## Hf4NbMo (Cmmm)
r2SCAN meta-GGA results
volume: 20.3 Å^3/atom

## ZrZn (Pm-3m)
r2SCAN+SOC results
ΔH_f: -0.33 eV atom⁻¹